porous organosilicate glass (SiCOH) with a CH3:Si ratio of 2:3 (Si$_{27}$C$_{18}$O$_{45}$H$_{54}$ model), one Ne atom, at one cell's bottleneck, centred 2.72 Å from the nearest atom of the undisturbed glass, closest contact Ne to H 2.74 Å by r2SCAN on r2SCAN+rVV10 geometries (remark: not checked against measurements; the glass is a bond-switching model; the top is approximate, as no saddle converged) -> permeation barrier (highest point on the lowest-barrier path through the glass, relative to the free gas) -0.01 eV, activation energy for diffusion, from the most stable site to the top of the easiest path through the glass 0.04 eV
vitreous SiO$_{2}$, one Xe atom by r2SCAN+rVV10 (remark: not checked against measurements; a learned potential made the glass) -> median of E$_{TS}$ − E$_{gas}$ for permeation over 5 cells (TS: highest point of the easiest path through the glass, gas: free-gas reference state) 2.44 eV, ZPE-corrected E$_{a}$ for permeation (energy maximum on the lowest-barrier route through the amorphous solid, relative to the free gaseous permeant, median of 5 cells) 2.46 eV, median migration energy E$_{m}$ of 5 model cells (deepest site to the peak of the lowest-barrier path across the glass) 2.74 eV, median ZPE-corrected diffusion barrier over 5 cells, from the most stable site to the highest point of the easiest path through the amorphous network 2.75 eV